DFT-r2SCAN gives Mn2CoCuSb2 (space group I-42d) a largest atomic magnetic moment of 3.90 μB, a magnetization of 0.90 T, an abs((N_↑ − N_↓)/(N_↑ + N_↓)) at EF of 71 % and an energy gain of the FM state over the most stable alternative spin configuration of 134 meV per magnetic atom.